DFT results

Calculations on a (0 0 1)-oriented surface of Ba2CuScO3Te [P4/nmm, No. 129] with HSE06, as a correction to r²SCAN+rVV10 yield a HSE06 ionization potential of 2.47 eV and an E_vac − E_CBM (HSE06, most stable face) of 0.33 eV.
With HSE06, as a correction to r²SCAN+rVV10, we obtain for a (11-20)-oriented surface of Pb3O2(OH)2 [R3c, No. 161] a HSE06 ionization potential of 5.34 eV and a depth of the HSE06 conduction band minimum below the vacuum level of 2.38 eV.
With HSE06, as a correction to r²SCAN+rVV10, we obtain for the (401) surface of Ra2Ba2O(O2)3 [Pmma] (remark: the crystal distorts in a learned potential) a HSE06 ionization potential of 4.32 eV and a depth of the HSE06 conduction band minimum below the vacuum level of 0.32 eV.
Calculations on the (111) surface of Sm2MgHfO6 [P21/c] (against: GaAs) with HSE06, as a correction to r²SCAN (remark: 4f levels left out) yield a HSE06 ionization potential of 7.61 eV and a depth of the HSE06 conduction band minimum below the vacuum level of 1.39 eV.
With HSE06, as a correction to r²SCAN+rVV10, we obtain for a (1 0 0)-oriented surface of SiAsSe [Pnna, No. 52] (against: water) a HSE06 ionization potential of 5.92 eV and a depth of the HSE06 conduction band minimum below the vacuum level of 3.19 eV.
With HSE06, with the vacuum from r²SCAN+rVV10, we obtain for a (0 0 1)-oriented surface of stannite Cu2CdSiTe4 [I-42m, No. 121] (against: TiO2) a HSE06 ionization potential of 4.93 eV and a depth of the HSE06 conduction band minimum below the vacuum level of 3.64 eV.
Calculations on the (01-12) surface of ZnNiF6 [R-3] with HSE06, as a correction to r²SCAN+rVV10 yield a HSE06 ionization potential of 11.62 eV.
With HSE06, as a correction to r²SCAN+rVV10, we obtain for a (1 0 1)-oriented surface of ordered Mg0.8Cd0.2S [C2/m, No. 12] (against: water) a HSE06 ionization potential of 5.71 eV and a depth of the HSE06 conduction band minimum below the vacuum level of 2.69 eV.